First-principles data

* GaInSbAs in P4/nmm: OFR2 (remark: doubtful: it includes the strain energy of another functional's geometry) mixing enthalpy with respect to P4/nmm InGaSb2 and P4/nmm InGaAs2 -3.275 meV/atom